Ta6MoW4Ni (No. 44) by MACE-MPA-0 (machine-learned potential) -> ΔH_f -0.10 eV atom⁻¹
Ga6S2OSe6 (No. 44) by r2SCAN -> ΔH_f -0.83 eV atom⁻¹
BaSnBi2 (No. 63) by LDA -> ΔH_f -0.53 eV atom⁻¹
K4In4As3P (No. 1) by HSE06 -> ΔH_f -0.49 eV atom⁻¹
Na2CdSiSe4 (I-42m) by r2SCAN -> ΔH_f -0.89 eV atom⁻¹
Sr2RhFeGe2 (P-4m2) by r2SCAN (remark: doubtful: it includes the strain energy of another functional's geometry) -> ΔH_f -0.40 eV atom⁻¹
TaMoCo2 (No. 11) by r2SCAN -> ΔH_f 0.05 eV atom⁻¹
Ni12MgSi3 (P4/mmm) by SevenNet-0 (machine-learned potential) -> ΔH_f -0.36 eV atom⁻¹
PdTe6Br2 (No. 2) by LDA (remark: doubtful: it includes the strain energy of another functional's geometry) -> ΔH_f -0.19 eV atom⁻¹
C10H10Cl6IN2P (C2/m) by r2SCAN+D4 -> ΔH_f -0.24 eV atom⁻¹
CaAg6Ge2 (No. 123) by r2SCAN+SOC -> ΔH_f -0.16 eV atom⁻¹
Ba5Se2S2Te (Immm) by r2SCAN -> ΔH_f -2.32 eV atom⁻¹